When diffusion of the pair of substitutional P and a vacancy on Al sites along the Σ11 (113)[1-10] symmetric tilt grain boundary in L12 Al3Sc is calculated with PBEsol (remark: not checked against measurements), the point-defect segregation energy from bulk Al3Sc (negative if exothermic) is -0.57 eV.
We ran PBEsol on diffusion of the pair of substitutional Si and a vacancy on Al sites along the coincidence interface of Al3Sc(111) with Ti-terminated TiN(111) (matched at 1:4 surface cells, rotated by 0°, TiN strained by -3.4% and -3.4%) (remark: the same calculation in r2SCAN missed its lab check; an idealized interface) and found that its point-defect segregation energy from bulk Al3Sc (negative if exothermic) is -0.25 eV.
When diffusion of the pair of substitutional S and a vacancy on Al sites along the coincidence interface of Al3Sc(111) with Ta-terminated WC-type TaN(0001) (matched at 1:4 surface cells, rotated by 0°, TaN strained by -1.6% and -1.6%) is calculated with PBEsol (remark: the same calculation in r2SCAN missed its lab check; an idealized interface), the point-defect segregation energy from bulk Al3Sc (negative if exothermic) is -0.11 eV.